{"formula": "ordered Si0.25Ge0.75O2", "sg": "C2", "case": "uniaxially strained by +2% along [100]", "xc": "DFT (r2SCAN)", "electron effective mass [electron masses]": 0.50}